1. the reaction CH2C(C)O* + O* → CHC(C)O* + OH* on Mo(111): RPBE//rev-vdW-DF2 (remark: the barrier may be too low, as DFT didn't follow the whole path) activation energy relative to the separately adsorbed reactants 1.26 eV
2. otherwise pristine 2×1-reconstructed silicon (001) surface, band of the Ge-Cl stretch of Cl bonded to Ge (one mode per cell) at the reacting site before the step H* + Cl* → HCl(g) (at neighbouring atoms of two dimers in one row (Si-H and Ge-Cl)), 2.4 nm² surface cell: r2SCAN+rVV10 average bond length for the stretching mode 2.201 angstrom, bond-projected interatomic force constant in Cartesian coordinates 10.7 eV/Å²
3. W(CH3NCH2) adsorbed on W(110): r2SCAN+rVV10//rev-vdW-DF2 (remark: the same calculation in rev-vdW-DF2 missed its lab check) reaction energy to form it from solid tungsten and gaseous CH₄, NH₃ and H₂ 2.04 eV
4. monoclinic zirconium oxide, germanium-for-zirconium substitution (Ge_{Zr}), total spin moment of 1 μB in the -1 charge state and 0 μB in the -2 charge state: HSE06 + one-dimensional multiphonon theory (remark: one charge is never the lowest (negative U); the host also self-traps holes; other routes probably dominate; such values missed their lab check badly, and real capture can be far faster) hole trapping cross-section at 300 K, direct multiphonon mechanism, trap charge -2 before capture 1.6e-24 cm², hole trapping cross-section at 450 K, direct multiphonon mechanism, trap charge -2 before capture 2.6e-23 cm², nonradiative hole capture coefficient at 300 K, direct multiphonon emission, for a centre initially in charge state -2 1e-17 cm³/s
5. AlMe2Cl adsorbed on fluorinated rutile SnO2(110), with 4.7 terminal F and 4.7 bridging F per nm², coverage 0.78 per nm², reacted: its Al on 2 F, rearranged, and in the adsorbate 1 Al-C bond opened and 1 C-C bond formed: r2SCAN+rVV10 (remark: electrons probably enter the slab's conduction band, so it's sensitive to the cell and method) minimum Al-F distance between adsorbate Al and surface F 1.69 angstrom
6. amorphous In-Ga-Zn-O (In:Ga:Zn = 4:1:1), O atom (of a hydroxyl; neighbours In at 2.16 Å (which has 6 O), Zn at 2.21 Å (5 O), In at 2.40 Å (5 O); H at 1.002 Å; 1.0 Å from the defect) at interstitial H (charge -1; as a hydroxyl; nearest metals In at 2.6 Å, In at 2.6 Å, Zn at 2.7 Å, In at 2.8 Å and In at 2.8 Å): DFT-r2SCAN (remark: such values missed their lab check; a learned potential made the glass; metals trap two of the electrons, and in HSE06 such forms are almost never as stable as charge +1) ¹⁷O quadrupole coupling constant (C_Q) -2.75 MHz, EFG asymmetry parameter η 0.58
7. Ru self-interstitial diffusion along the Σ3 (111)[11̄0] symmetric tilt GB in CsCl-type RuAl: DFT-r2SCAN (remark: not checked against measurements) migration energy barrier in the [11̄0] direction 2.02 eV, migration energy barrier in the [112̄] direction 2.02 eV, lowest-direction migration energy relative to bulk 1.94 eV, migration barrier in the easiest direction minus the bulk's, plus the segregation energy -1.98 eV
8. ZnO (wurtzite), Cd content 50% of cation sites, zero external stress, single Zn₂₄Cd₂₄O₄₈ SQS cell, concerted ferroelectric switching via layered hexagonal geometry: DFT-r2SCAN (remark: the same calculation in r2SCAN+rVV10 missed its lab check; real films switch at far lower fields) intrinsic coercive field for forward switching, from the steepest slope of the energy path 11.5 MV/cm, intrinsic Ec from the steepest slope of the path (backward) 11.1 MV/cm
9. ZrCp(NMe2)3 adsorbed on hydroxylated bixbyite Y2O3(111), with 3.1 bridging OH per nm², adsorbed without dissociation, 0.52/nm²: RPBE-D3//r2SCAN+rVV10 (remark: not checked against measurements) binding energy to the surface (negative if bound) -1.38 eV
10. SiCl₃I(ads) on NbSi₂(101̄2) with Si termination: rev-vdW-DF2 (remark: this method missed its lab check on binding energies) ΔG_ads (harmonic approximation, 200 °C, 10 Pa) 0.70 eV, ΔG_ads (harmonic approximation, 300 °C, 10 Pa) 0.95 eV, ΔG_ads (harmonic approximation, 400 °C, 10 Pa) 1.20 eV
11. moly disilicide (space group I4/mmm, #139), vanadium-for-silicon substitution: PBEsol + defect scattering theory (remark: not checked against measurements; only the initial slope, as a whole at.% may add far less; may not be converged with the cell's size) Δρ0,avg/c in the dilute limit 34.9 μΩ cm per at.%
12. silanol-terminated SiO₂ (α-cristobalite, (101) face) with 4.9 single ≡Si–OH sites per nm², C atom (in C6H16MoN3; bonded to N and 3 C) of the adsorbed product of the step O-Mo(NtBu)2(NMe2)* → O-Mo(NtBu)(NMe2)(NH)* + Me2C=CH2 (earlier: Mo(NtBu)2(NMe2)2 binds at O-H and loses NMe2 as HNMe2), surface coverage 0.61 nm⁻²: PBEsol ΔSCF on r2SCAN+rVV10 geometries (remark: not checked against measurements; the product may have lower forms) core-level C 1s binding-energy shift (relative to C bonded to N and 3 C in gaseous Mo(NtBu)2(NMe2)2) 0.58 eV